Calculated properties

compound; symmetry; system; method; result
Rh2SnAs(210) slab; P2_1/c; -; r²SCAN; surface energy σ 1.26 J/m²
Ca3Pd6Bi5; Immm; -; r²SCAN; lowest formation energy of an AB + BA antisite defect pair 0.84 eV
La3SnN2; P6_3/mmc; -; r²SCAN; mean atomic volume 23.1 Å3/atom
PbGeO3 (lead metagermanate); R-3; (10-11) surface plane; r²SCAN; IP 6.03 eV